First-principles data

B3LYP-D4/C-PCM run on third intermediate in the aqueous cleavage of the Si-N bond of Si(NH2)2F-NH2 (a cluster model of silicon nitride) by F⁻, 3 further explicit waters, etchant at 1 mol/L, associative path; at this point: adduct finished: length of the Si–N bond to the leaving group = 2.029 Å, new-bond length d(Si–O) = 1.667 Å, angle of the new bond relative to the bond to the leaving group = 87 °
PBE0-D3(BJ) run on gaseous Si(NMe2)2(OH)2 finished: Si-N bond length (central atom to ligand) = 1.701 Å, Si-O bond length (central atom to ligand) = 1.651 Å, q(Si) of the central atom, IAO = 1.65 e, Bader charge of the central Si atom = 3.21 e
B3LYP-D4/C-PCM run on second transition state in the aqueous cleavage of the Si-N bond of Si(OSiH3)2(NH2)-NHSiH3 (a cluster model of silicon oxynitride) by acid hydrolysis with H3O⁺, 3 further explicit waters, etchant at 1 mol/L, associative path; at this point: H transfer finished: length of the Si–N bond to the leaving group = 1.735 Å, abs(ν_imag) = 270 1/cm
B3LYP-D4/C-PCM run on transition state 2 of the aqueous-phase Si(CH3)(NH2)2-NHSiH3 + H3PO4 reaction (Si–N scission, cluster model of SiCN), 3 further explicit waters, etchant at 1 mol/L, associative path; at this point: 2 H transfers finished: length of the Si–N bond to the leaving group = 1.731 Å, abs(ν_imag) = 728 1/cm
B3LYP-D4/C-PCM run on sixth transition state in the aqueous cleavage of the Si-N bond of Si(NHSiH3)2F-NHSiH3 (a cluster model of silicon nitride) by HF with H3O⁺, 3 further explicit waters, etchant at 1 mol/L, its parts already together, associative path; at this point: Si-N breaks finished: length of the Si–N bond to the leaving group = 3.071 Å, abs(ν_imag) = 60 1/cm
B3LYP-D4/C-PCM run on Si(NH2)3-NHSiH3 cluster model of silicon nitride at the third transition state of H2SO4-mediated Si–N bond hydrolysis in water, 3 further explicit waters, etchant at 1 mol/L, its parts already together, associative path; at this point: H transfer finished: length of the Si–N bond to the leaving group = 1.727 Å, abs(ν_imag) = 182 1/cm
ωB97X-D3(BJ) run on reactant complex of the gas-phase reaction HN(CH3)2 + Si(OH)(OSiH3)3 → H2O + Si(OSiH3)3(N(CH3)2), singlet; second reactant: a molecular model of a lone silanol; surface modeled: silica finished: Si–N distance (bond formed in the reaction) = 3.20 Å, Mayer bond index of the Si-N bond that the reaction creates = 0.00
B3LYP-D4/C-PCM run on first transition state in the aqueous cleavage of the Si-N bond of Si(CH3)(NH2)2-NHSiH3 (a cluster model of SiCN) by acid hydrolysis with H3O⁺, 3 further explicit waters, etchant at 1 mol/L, associative path; at this point: Si-O forms finished: length of the Si–N bond to the leaving group = 1.716 Å, abs(ν_imag) = 102 1/cm, incipient Si–O bond length = 2.422 Å, angle between the forming bond and the leaving-group bond = 81 °
B3LYP-D4/C-PCM run on first transition state (TS1) for breaking the Si-N bond of the Si3N4 model cluster Si(NHSiH3)3-NH2 with HF in water, 3 further explicit waters, etchant at 1 mol/L, associative path; at this point: Si-F forms finished: length of the Si–N bond to the leaving group = 1.852 Å, abs(ν_imag) = 96 1/cm, incipient Si–F bond length = 2.316 Å, angle between the forming bond and the leaving-group bond = 77 °
B3LYP-D4/C-PCM run on the first intermediate in the aqueous cleavage of the Si-N bond of Si(OH)3-NHSi(OH)3 (a cluster model of silicon nitride) by OH⁻, 3 further explicit waters, etchant at 1 mol/L, associative path; at this point: adduct finished: length of the Si–N bond to the leaving group = 1.754 Å
B3LYP-D4/C-PCM run on third intermediate in the aqueous cleavage of the Si-N bond of Si(NH2)3-NHSiF3 (a cluster model of silicon nitride) by HF with H3O⁺, 3 further explicit waters, etchant at 1 mol/L, its parts already together, associative path; at this point: adduct finished: length of the Si–N bond to the leaving group = 1.736 Å, new-bond length d(Si–O) = 1.648 Å, angle of the new bond relative to the bond to the leaving group = 127 °
B3LYP-D4/C-PCM run on first intermediate in the aqueous cleavage of the Si-N bond of Si(NH2)2F-NHSiH3 (a cluster model of silicon nitride) by acid hydrolysis with H3O⁺, 3 further explicit waters, etchant at 1 mol/L, associative path; at this point: adduct finished: length of the Si–N bond to the leaving group = 1.712 Å, new-bond length d(Si–O) = 1.870 Å, angle of the new bond relative to the bond to the leaving group = 90 °